First-principles data

LAK on r2SCAN geometries predicts that an H atom (neighbours Ga at 1.61 Å (which has 3 O), Zn at 2.02 Å (3 O); nearest O at 2.62 and 2.65 Å) at an O vacancy holding two H (charge 0; as two H on metals; the missing O was bonded to 2 Ga and 1 Zn; nearest metals Zn at 1.8 Å, Ga at 2.0 Å, Ga at 2.2 Å, In at 3.6 Å and Zn at 3.7 Å) in amorphous InGaZnO4 (cooled at 270 K/ps) (remark: such values missed their lab check, which had only other elements; a learned potential made the glass; includes a lasting rearrangement of the glass) has a quadrupole coupling C_Q of ²H of 0.076 MHz and a field-gradient asymmetry η of 0.08.